At the DFT (r2SCAN) level, AlN (wurtzite), Mg content 4.17% and Ge content 4.17% of cation sites (stress-free, one Al₄₄Mg₂Ge₂N₄₈ SQS, homogeneous ferroelectric reversal along the path through the layered-hexagonal nonpolar reference) (remark: not checked against measurements) shows a ΔE_sw (switching barrier) of 242.7 meV per formula unit, a ΔE between final and initial polarization states, E_final − E_initial, with dopants kept on their original sites of 1.4 meV per formula unit and a spontaneous polarisation along c, taken as half the switched charge of 134.2 μC/cm2.
According to r2SCAN+rVV10, polar orthorhombic (Pca21) ZrO2 with In on 6.25% of the cation sites and compensating vacancies on 1.56% of the O sites ((111) film at 0% biaxial strain, one quasi-random Zr30In2O63 cell, uniform polarization reversal with oxygen crossing the cation planes, through Pbcm) (remark: not checked against measurements) has a ΔE_sw (switching barrier) of 149.0 meV per formula unit, a ΔE between final and initial polarization states, E_final − E_initial, with dopants kept on their original sites of 11.1 meV per formula unit, a spontaneous polarisation along c, taken as half the switched charge of 67.2 μC/cm2 and a P_s (⊥ film plane) of 39.2 μC/cm2.
According to HSE06 on r2SCAN+rVV10 geometries, wurtzite GaN with Cr on 8.33% of the cation sites (stress-free, one quasi-random Ga44Cr4N48 cell, uniform polarization reversal through the layered hexagonal structure) (remark: not checked against measurements) has a ΔE_sw (switching barrier) of 403.5 meV per formula unit.
At the DFT (r2SCAN) level, polar o-HfO₂ with 6.25% of the cations replaced by Li and 4.69% of the O sites left vacant as compensation (cell relaxed to zero stress, single Hf₃₀Li₂O₆₁ SQS, all units switched together through Pbcm, oxygen penetrating the cation planes) (remark: not checked against measurements) shows a ΔE_sw (switching barrier) of 182.0 meV per formula unit, a ΔE between final and initial polarization states, E_final − E_initial, with dopants kept on their original sites of 25.3 meV per formula unit and a spontaneous polarisation along c, taken as half the switched charge of 69.7 μC/cm2.
According to DFT-PBEsol, polar orthorhombic (Pca21) HfO2 with La on 12.5% of the cation sites and compensating vacancies on 3.12% of the O sites, with the dopants filling adjacent cation planes in turn, normal to the polar phase's b axis (stress-free, Hf28La4O62 cell, uniform polarization reversal with oxygen crossing the cation planes, through Pbcm) (remark: not checked against measurements; includes an atom's hop to another site) has a ΔE_sw (switching barrier) of 134.6 meV per formula unit, a ΔE between final and initial polarization states, E_final − E_initial, with dopants kept on their original sites of 14.3 meV per formula unit and a spontaneous polarisation along c, taken as half the switched charge of 65.5 μC/cm2.
At the r2SCAN+rVV10 level, polar o-Hf₀.₅Zr₀.₅O₂ with 3.12% of the cations replaced by Zn and 1.56% of the O sites left vacant as compensation ((001) film under +2% biaxial strain, one quasirandom Zr₁₆Hf₁₅ZnO₆₃ supercell, lowest of the unconstrained polarization-reversal paths found, 32 f.u. reversed) (remark: not checked against measurements; the path passes a structure below both polar states; its saddle is one of uniform reversal) shows a ΔE_sw (switching barrier) of 16.8 meV per formula unit.
At the DFT (r2SCAN) level, GaN (wurtzite), Be content 25% and Ge content 25% of cation sites (zero stress, single Ga₂₄Be₁₂Ge₁₂N₄₈ SQS, lowest-energy unconstrained switching path found, 48 f.u. reversed) (remark: not checked against measurements) shows a ΔE_sw (switching barrier) of 96.5 meV per formula unit.
At the DFT-PBEsol level, polar o-HfO₂ with 6.25% of the cations replaced by Ba and 3.12% of the O sites left vacant as compensation (Hf₃₀Ba₂O₆₂ SQS (one configuration), (111) film strained biaxially by +2%, collective polarization reversal, anions crossing the cation planes, Pbcm-mediated) (remark: not checked against measurements) shows a ΔE_sw (switching barrier) of 148.6 meV per formula unit, a ΔE between final and initial polarization states, E_final − E_initial, with dopants kept on their original sites of 6.3 meV per formula unit and a spontaneous polarisation along c, taken as half the switched charge of 71.5 μC/cm2.